Calculated properties

- CuAlTi2O6 in R3, neutral O vacancy (V_O) (site 1 of 2), 40 atoms per supercell, pure elements as reference: DFT-r2SCAN formation energy 5.3 eV
- ordered Ge0.125Si0.875 in P3m1, neutral Si vacancy (V_Si) (site 3 of 7), Si-rich limit, 32-atom supercell: rVV10 (remark: doubtful: it includes the strain energy of another functional's geometry) formation energy 2.6 eV
- In4Te3 in R-3m, neutral In vacancy (next to 3 In and 3 Te), 28-atom cell, In-rich: RPBE (remark: doubtful: it includes the strain energy of another functional's geometry) formation energy 0.2 eV
- TaAsBr, neutral Ta vacancy (V_Ta) in a sheet, 36 atoms per supercell, pure elements as reference: DFT-r2SCAN (remark: doubtful: it includes the strain energy of another functional's geometry) formation energy 1.1 eV
- MoSeTe in P-6m2, neutral Mo antisite on the Te site (Mo_Te), 24 atoms per supercell, pure elements as reference: PET-MAD-S 1.6 (machine-learned potential) (remark: doubtful: it includes the strain energy of another functional's geometry) formation energy 3.6 eV
- Zr2S3Se in P3m1, neutral Se-on-S antisite (site 3 of 3), 54-atom cell, from the pure elements: DFT (LDA) (remark: doubtful: it includes the strain energy of another functional's geometry) formation energy 0.6 eV
- L12 NbZn3, neutral Zn vacancy (V_Zn), Zn-rich limit, 32-atom supercell: DFT (LDA) (remark: doubtful: it includes the strain energy of another functional's geometry) formation energy 2.6 eV
- Sn4As3 in R-3m, neutral Sn vacancy (V_Sn) (6-fold site), Sn-rich limit, 28-atom supercell: PET-MAD-S 1.6 (machine-learned potential) formation energy 0.8 eV
- Mo2S2SeTe in P3m1, neutral Se vacancy, 24-atom cell, from the pure elements: SevenNet-l3i5+D3(BJ) (machine-learned potential) formation energy 2.4 eV
- PbCdSeTe in R3m, neutral Te antisite on the Cd site (Te_Cd), 28 atoms per supercell, pure elements as reference: DFT (LDA) formation energy 1.6 eV
- In2GaAlN4 in I-4, neutral Al-on-Ga antisite, 32-atom cell, from the pure elements: PET-OMat-S (machine-learned potential) formation energy -1.9 eV
- tetragonal silver indium selenide, neutral In vacancy (V_In), 32 atoms per supercell, pure elements as reference: DFT-PBEsol formation energy 3.3 eV
- GeSe2 (germanium diselenide) in P-3m1, neutral Se vacancy (V_Se), Se-rich limit, 27-atom supercell: rev-vdW-DF2 formation energy 0.3 eV
- MgZnO2 in P3m1, neutral Zn vacancy, under -1% of biaxial strain in the (0001) plane, 36-atom cell, from the pure elements: MACE-MPA-0+D3(BJ) (machine-learned potential) formation energy 4.4 eV
- Li2CuMoWO8 in P1, neutral Li vacancy (site 2 of 2), 26-atom cell, from the pure elements: DFT-r2SCAN formation energy 4.9 eV
- ordered Na0.5Li0.5Ga4 in C2/m, neutral Ga vacancy (V_Ga) (site 4 of 4), 30 atoms per supercell, pure elements as reference: DFT-PBEsol formation energy 0.7 eV